{"compound": "LaMnSbO", "space_group": "No. 129", "system": "transition: Néel", "method": "r2SCAN linear response", "Curie-Weiss temperature by linear response [K]": -2065}
{"compound": "Mn3Co2NiAs3", "space_group": "No. 38", "method": "r2SCAN", "volume [Å³/atom]": 13.3}
{"compound": "CuAlSnSe4", "space_group": "No. 82", "method": "HSEsol", "volume [Å³/atom]": 24.1}
{"compound": "Rb2MgHgF6", "space_group": "No. 166", "method": "r2SCAN", "energy of formation [eV/atom]": -2.82}
{"compound": "Ba2In", "space_group": "Pnma", "method": "r2SCAN", "energy of formation [eV/atom]": -0.43}
{"compound": "KFeAs2O7", "space_group": "No. 4", "method": "r2SCAN+U", "energy of formation [eV/atom]": -1.66}
{"compound": "Mn2V5O8", "space_group": "No. 5", "method": "r2SCAN+U", "volume [Å³/atom]": 10.8}
{"compound": "TiNbSi", "space_group": "P4/nmm", "method": "r2SCAN", "volume [Å³/atom]": 15.8}
{"compound": "IrPt2Zn5", "space_group": "No. 62", "method": "r2SCAN+rVV10", "bulk modulus [GPa]": 176}
{"compound": "LuCoSi", "space_group": "No. 194", "method": "r2SCAN", "net moment [μB/atom]": 0.00}
{"compound": "CsNiO", "space_group": "No. 63", "method": "r2SCAN", "largest atomic moment [μB]": 0.72, "lead of parallel spins over the best other order [meV per magnetic atom]": -12.4}
{"compound": "LiCaAlAs2", "space_group": "No. 156", "method": "diffusion Monte Carlo on cohesion (with LDA's fixed nodes, against r2SCAN)", "correction by diffusion Monte Carlo to the cohesive energy [eV per atom]": -0.08}